When interstitial H in rutile TiO2 (P42/mnm) (charge +1, Cs symmetry, atom: the defect's H, with 1 O and 1 Ti as neighbours) is calculated with r2SCAN meta-GGA (remark: the perfect host has unstable modes in r2SCAN), the bond angle O-H-Ti is 63 degrees, the distance H···O (to the nearest acceptor that the O-H faces) is 2.1 Å, the distance O···O (to the nearest acceptor that the O-H faces) is 3.06 Å and the angle O-H···O (to the nearest acceptor that the O-H faces) is 170 degrees.